First-principles data

r²SCAN gives an In atom (bonded to 7 O; to 6 O without the defect; 3.65 Å from the defect) at an O vacancy (charge 0; the missing O was bonded to 2 Ga and 1 Zn; nearest metals Ga at 1.4 Å, Zn at 1.4 Å, Ga at 2.1 Å, Zn at 3.5 Å and Zn at 3.6 Å) in melt-quenched amorphous InGaZnO4 (quench rate 3 K/ps) (remark: such values missed their lab check, which had only other elements; a learned potential made the glass) a quadrupole coupling C_Q of ¹¹⁵In of -73 MHz and a field-gradient asymmetry η of 0.56.